Computed values

Task: estimate the RPBE//r2SCAN+rVV10 result for the reaction O-Zr(NMe2)3* → O-Zr(NMe2)(NMeCH2)* + HNMe2 (hydrogen transfer between ligands; following O-H* + Zr(NMe2)4 → O-Zr(NMe2)3* + HNMe2; the grafted Zr is bonded to two O of the surface) on hydroxylated m-ZrO2(-111) (4.5 bridging OH nm⁻²) (1.33 nm² cell) (remark: not checked against measurements).
Answer: activation energy 1.53 eV, reverse reaction barrier relative to the adsorbed product state 0.61 eV and overall reaction barrier, maximum energy rise from any state to a subsequent state, including product desorption 1.53 eV

Task: estimate the HSE06 ΔSCF on r2SCAN+rVV10 geometries result for a Cl atom (bonded to Al; one of 2 alike) of intact adsorbed AlCl3 on amorphous Al2O3 with 7.2 F per nm² (coverage 0.90 per nm²) (remark: not checked against measurements; one small patch, and a learned potential made the glass; the surface is metastable, as it has a lower form; a bond of the surface opens).
Answer: Cl 2p3/2 CLS vs. Al-bonded Cl in gas-phase AlCl3 -1.29 eV

Task: estimate the DFT-PBEsol result for off-center O on Si's site in CaSi2 in R-3m (the 6c Si site whose nearest neighbor is Si at 2.43 Å) (remark: not checked against measurements).
Answer: formation energy above that of the most favorable O site, at the Ca-rich extreme where the formation energy of a native defect falls to zero 1.98 eV, formation energy above that of the most favorable O site, at the Si-rich extreme where the formation energy of a native defect falls to zero 3.38 eV and E_f − E_f,min for O sites at mid-range chemical potentials 2.68 eV

Task: estimate the HSE06-D3//r2SCAN+rVV10 result for H2S adsorbate on a clean MgO(100) substrate (coverage 0.71 per nm², intact) (remark: not checked against measurements; at best metastable, as a reacted form is lower in r2SCAN+rVV10).
Answer: E_ads (negative for stable adsorption) -0.49 eV

Task: estimate the transition-state theory on rev-vdW-DF2//r2SCAN+rVV10 (no better than guessing on published processes) result for the initial uptake of MoOCl4 after the inhibitor butylphosphonic acid (100 Pa; a full layer wherever it stays) on clean Mo(110) surface versus an a-SiO2 surface with 4.1 OH groups per nm² (precursor at 10 Pa) (remark: this method missed its lab check on sticking probabilities; first steps on ideal surfaces, not a film's selectivity; one patch of a glass that a learned potential made; the limits are for a further step that takes 1 s or no time; the slab has a lower form; this approach missed its lab check on selectivity; uptake on SiO2 is rough).
Answer: log10 uptake-rate ratio, Mo(110) over SiO2, at 250 °C (lower bound) -31.8 and log10(uptake rate on Mo(110) / uptake rate on SiO2) at 250 °C, upper limit 7.7

Task: estimate the DFT-r2SCAN result for an O atom (bonded to 2 In, 1 Ga and 1 Zn; 3.24 Å from the defect) at an O vacancy holding two H (charge +2; as one H on metal and a hydroxyl; the missing O was bonded to 3 In; nearest metals In at 1.8 Å, In at 2.5 Å, In at 2.7 Å, Zn at 3.3 Å and In at 3.5 Å) in amorphous In-Ga-Zn oxide (In:Ga:Zn = 3:1:1) (remark: such values missed their lab check; a learned potential made the glass; the sign means little, as η is near 1).
Answer: electric quadrupole coupling constant C_Q of the O-17 nucleus 2.44 MHz and quadrupole asymmetry parameter η 0.97

Task: estimate the CCSD(T)//ωB97X-D3(BJ) result for the electron-induced loss of a singly charged hydrogen cation from gas-phase Zr(O)H leaving neutral ZrO and 2 free electrons (remark: not checked against measurements; some of this molecule's thresholds have a large triples correction; a ground state's spin is unsure).
Answer: minimum energy thermochemically required for the reaction at 0 K 16.29 eV

Q: What does r2SCAN + dilute-defect thermodynamics with r2SCAN vibrations give for the point defect Re_{Al} in Al6Re in Cmcm (site of multiplicity 8 and symmetry ..m) (remark: not checked against measurements)?
A: The lg cd at thermal equilibrium, 400 °C, stoichiometric material, cd per lattice site is -20.9, the base-10 logarithm of the equilibrium number of defects per lattice site at 400 °C in off-stoichiometric material with 0.2 at.% excess aluminum is -29.1 and the base-10 logarithm of the equilibrium number of defects per lattice site at 400 °C in off-stoichiometric material with 0.2 at.% excess rhenium is -11.3.

Q: What does transition-state theory on RPBE//r2SCAN+rVV10 give for the etch step (*Si)SiF3 + HF(g) → *SiH + SiF4(g) (HF breaking the last Si-Si back bond; once the site has reacted with 2 HF) on hydrogen-terminated silicon (110) with one Si-H bond per top-layer atom (1.25 nm² cell) (remark: r2SCAN+rVV10 missed its lab check on barriers)?
A: The log₁₀[r(1 Torr, 25 °C)/s⁻¹] for reaction from the gas phase (r per free site) is -26.5, the log₁₀[r(1 Torr, 250 °C)/s⁻¹] for reaction from the gas phase (r per free site) is -14.1 and the log₁₀[r(1 Torr, 600 °C)/s⁻¹] for reaction from the gas phase (r per free site) is -7.4.

Task: estimate the DD-r2SCAN result for Mg on Hf's site next to interstitial Cu in monoclinic HfO2 in P21/c (in its lowest form at each charge) (remark: not checked against measurements).
Answer: trap level Et − Ev (0/1-) 3.81 eV, pressure derivative of the (0/-1) level position above the valence-band maximum 8 meV/GPa and pressure dependence of the (0/-1) level depth below EC, d(EC − ET)/dP 0 meV/GPa

Task: estimate the r2SCAN+rVV10 result for Ru(EtCp)2 adsorbed on Si0.5Ge0.5(100)-(2×1), with one H on each dimer atom (coverage 0.82 per nm², intact) (remark: not checked against measurements; one random arrangement of the alloy).
Answer: E_ads (negative for stable adsorption) -0.64 eV

Task: estimate the transition-state theory on optB88-vdW//r2SCAN+rVV10 result for the reaction O-H* + Hf(NMe2)4 → O-Hf(NMe2)3* + HNMe2 (Hf(NMe2)4 = tetrakis(dimethylamido)hafnium) at a full inhibitor layer of trimethoxy(propyl)silane (bound by Si(nPr)(OMe)3 + H* → SiC5H13O2* + CH4O; 2.8 per nm²) on amorphous SiO2 with 4.1 OH per nm² (1.45 nm² cell, gas at 10 Pa) (remark: not checked against measurements; from a constrained structure, not a true saddle; one patch of a glass that a learned potential made; the slab has a lower form; with estimated vibrations).
Answer: log10 of net reaction events per site per second at 150 °C, disregarding competing reactions -24.9, log10 of net reaction events per site per second at 250 °C, disregarding competing reactions -21.2 and log10 of net reaction events per site per second at 350 °C, disregarding competing reactions -18.6

Task: estimate the rev-vdW-DF2 result for CH3C(CH)OH/RuAl(100) (Al-terminated) (remark: some starts fell apart, so it may be short-lived).
Answer: Bader charge on the adsorbate (net) -0.93 e, work function shift on adsorption at 1 adsorbate per 1.07 nm² -0.50 eV and highest harmonic vibrational frequency of the adsorbate 3607 1/cm

Q: What does PBE0-D3(BJ)//ωB97X-D3(BJ) give for the gas-phase dissociative electron attachment e⁻ + OH → O⁻ + H (remark: not checked against measurements)?
A: The minimum energy thermochemically required for the reaction at 0 K is 2.95 eV.

Q: What does ωB97M-V/C-PCM//B3LYP-D4 give for the aqueous cleavage of the Si-O bond of Si(OH)2-O in the ring Si(OH)2O(Si(OH)2O)2 (a cluster model of strained SiO2) by H3PO4 (3 further explicit waters, etchant at 1 mol/L, associative path) (remark: this method missed its lab check; the change with temperature is unreliable)?
A: The log10(k_Eyring/s⁻¹) per bond at 80 °C with 1 mol/L etchant is -0.4 and the log10(k_Eyring/s⁻¹) per bond at 160 °C with 1 mol/L etchant is -0.3.

Q: What does ωB97M-V without VV10//ωB97X-D3(BJ) give for gaseous AuBr (name: gold monobromide) (remark: not checked against measurements)?
A: The α_iso (static, electronic) is 8.00 Å3.

Q: What does r2SCAN+rVV10//rev-vdW-DF2 give for AlH(CH3)I* dissociation to AlHI* + CH3* on Al3Ti(110)-Al (remark: this method puts whole depositions too far uphill)?
A: The reaction energy for separately adsorbed reactants and products is 0.49 eV.

Q: What does harmonic transition-state theory on rev-vdW-DF2 give for SiH3OC(CH3)(CHC(CH3)(O))* → acac* + SiH3* on Rh(211) (acac: acetylacetonate) (remark: this method missed its lab check on barriers; the path may rise further; it probably has a faster way to split; only an estimate, as no saddle converged; further bonds break past the saddle)?
A: The log10 of the fraction of gas-phase collisions with the surface that lead to reaction at 300 °C is 0.0.

Q: What does ωB97M-V//r2SCAN+rVV10 give for the etch reaction SnF4(s) + 2 HCl(g) → SnF2Cl2(g) + 2 HF(g) of bulk SnF4 crystal in I4/mmm (remark: only r2SCAN+rVV10 has a lab check's verdict)?
A: The overall reaction energy per atom removed is 1.12 eV.

Task: estimate the binary-encounter-Bethe (BEB) theory on Hartree-Fock orbitals with an ωB97M-V threshold result for gaseous MnO2F (name: fluorodioxomanganese) (remark: not checked against measurements; its ionization threshold is unsure; Hartree-Fock's electronic state may differ from DFT's; a ground state's spin is unsure).
Answer: electron-impact ionization rate constant (Maxwellian EEDF, Te = 2 eV) 1.8e-17 m³/s, electron-impact ionization rate constant (Maxwellian EEDF, Te = 3 eV) 2.7e-16 m³/s, electron-impact ionization rate constant (Maxwellian EEDF, Te = 5 eV) 3e-15 m³/s and electron-impact ionization rate constant (Maxwellian EEDF, Te = 10 eV) 2.3e-14 m³/s

Q: What does RPBE//rev-vdW-DF2 give for Ti(CH3)CpCl2 adsorbed on Al-terminated γ-TiAl(110) (remark: the same calculation in rev-vdW-DF2 missed its lab check)?
A: The E_f (vs. Ti(s), CH4(g), HCl(g), H2(g)) is 4.27 eV.

Task: estimate the transition-state theory on rev-vdW-DF2//r2SCAN+rVV10 (no better than guessing on published processes) result for the initial uptake of Hf(NO3)4 with no inhibitor on clean Ru(0001) surface versus an a-HfO2 surface with 6.7 OH groups per nm² (precursor at 10 Pa) (remark: this method missed its lab check on sticking probabilities; first steps on ideal surfaces, not a film's selectivity; one patch of a glass that a learned potential made; this approach missed its lab check on selectivity; uptake on HfO2 may be too high; uptake on Ru(0001) may be too high).
Answer: lg of the substrate-to-substrate uptake rate ratio, Ru(0001) divided by HfO2, T = 150 °C 0.0, lg of the substrate-to-substrate uptake rate ratio, Ru(0001) divided by HfO2, T = 250 °C 0.0 and lg of the substrate-to-substrate uptake rate ratio, Ru(0001) divided by HfO2, T = 350 °C 0.1

Task: estimate the DFT-HSE06 result for F_{O}–H_{i} in rhombohedral LaAlO3 in R-3c (in its lowest form at each charge) (remark: rough, as the host's stress is far from linear; the pair may not be bound; not checked against measurements).
Answer: lowest of the three principal elastic dipole components, charge +2, Fermi level pinned to the VBM (positive = lattice dilation) 2.6 eV, middle eigenvalue of the elastic dipole tensor, charge state +2, EF at the valence band maximum (positive for lattice expansion) 4.5 eV and largest elastic dipole eigenvalue at charge +2, Fermi energy at the valence-band maximum (positive if the lattice expands) 12.9 eV

Task: estimate the B3LYP-D4/C-PCM result for the second intermediate in the aqueous cleavage of the In-O bond of [In(OH)3-OSi(OH)3]⁻ (a cluster model of a silicate of In) by HCl (3 further explicit waters, etchant at 1 mol/L, its parts already together, a path on which the metal first binds the new group; at this point: with the bond whole and a new group other than water on the metal).
Answer: indium–oxygen separation along the bond to the leaving group 2.426 Å, interatomic distance between In and Cl in the new bond 2.507 Å and angle between the newly formed bond and the leaving-group bond 177 °